{"compound": "FeCo3Ni3", "space_group": "P63/m", "system": "(0001) surface", "method": "r²SCAN", "F adsorption energy (r2SCAN) [eV]": -0.78}
{"compound": "Ti5Te4", "space_group": "I4/m", "system": "(110) surface", "method": "r²SCAN", "F adsorption energy (r2SCAN) [eV]": -1.704}
{"compound": "trigonal Zr₃Tc₂Al", "space_group": "#164", "system": "(112̄0) face, slab: large", "method": "r²SCAN", "F adsorption energy (r2SCAN) [eV]": -2.567}
{"compound": "Sr2NbO4", "space_group": "I4/mmm", "system": "(101) surface", "method": "r²SCAN", "F adsorption energy (r2SCAN) [eV]": -3.401}
{"compound": "Cu3Si", "space_group": "P63/mmc", "method": "r²SCAN", "remark": "−1.00 eV on another face", "F adsorption energy (r2SCAN) [eV]": -0.655}
{"compound": "Zr", "space_group": "Fm-3m", "system": "(100) surface", "method": "r²SCAN", "F adsorption energy (r2SCAN) [eV]": -2.603}
{"compound": "cubic ScZr₃O", "space_group": "#221", "system": "(100) face", "method": "r²SCAN", "F adsorption energy (r2SCAN) [eV]": -2.992}
{"compound": "hexagonal Hf₃GeN₂", "space_group": "#194", "system": "(101̄0) face", "method": "r²SCAN", "F adsorption energy (r2SCAN) [eV]": -2.607}
{"compound": "tetragonal TmCu₄Al₈", "space_group": "#139", "system": "(001) face, slab: large", "method": "r²SCAN", "F adsorption energy (r2SCAN) [eV]": -1.619}
{"compound": "monoclinic Zr₄C₃", "space_group": "#12", "system": "(100) face", "method": "r²SCAN", "F adsorption energy (r2SCAN) [eV]": -3.17}
{"compound": "orthorhombic Ca₃Cu₄", "space_group": "#71", "system": "(010) face, slab: large", "method": "r²SCAN", "F adsorption energy (r2SCAN) [eV]": -2.571}
{"compound": "rhombohedral HfZr₃O", "space_group": "#148", "system": "(0001) face, slab: large", "method": "r²SCAN", "F adsorption energy (r2SCAN) [eV]": -3.079}
{"compound": "orthorhombic Pr₂Ni₂Cd", "space_group": "#65", "system": "(010) face", "method": "r²SCAN", "F adsorption energy (r2SCAN) [eV]": -2.563}
{"compound": "tetragonal ZrTi₂Ga₄", "space_group": "#139", "system": "(101) face", "method": "r²SCAN", "F adsorption energy (r2SCAN) [eV]": -1.782}
{"compound": "Ti5GeSi2", "space_group": "Cmcm", "system": "(001) surface, slab: large", "method": "r²SCAN", "F adsorption energy (r2SCAN) [eV]": -2.746}
{"compound": "cubic ordered Hf₀.₅Zr₀.₅Tc", "space_group": "#225", "method": "r²SCAN", "F adsorption energy (r2SCAN) [eV]": -2.328}